Calculated properties

Formula  Space group  System  Functional  Result
LaFe2AlO6  Imm2  (100) surface, 8.4 Å film  PBEsol  electronic density of states near the Fermi level (within about 0.2 eV) 0.498 states/eV per atom; DOS spin polarization near E_F -69.89 %; maximum atom-resolved spin moment 3.458 μB
AlZn2Pd5  I4/mmm  -  PBEsol  electronic density of states near the Fermi level (within about 0.2 eV) 0.301 states/eV per atom; VRH shear modulus G 60.72 GPa; VRH-averaged elastic modulus E 163.7 GPa; C11 245.3 GPa; C12 133.1 GPa; C13 161.2 GPa
AlCo5  P-62m  (10-10) facet, t_film = 14.9 Å  r2SCAN  electronic density of states near the Fermi level (within about 0.2 eV) 0.734 states/eV per atom; DOS spin polarization near E_F -63.44 %; maximum atom-resolved spin moment 1.958 μB
PtV3N  C2/m  (100) facet, t_film = 13.2 Å  r2SCAN+SOC  electronic density of states near the Fermi level (within about 0.2 eV) 0.817 states/eV per atom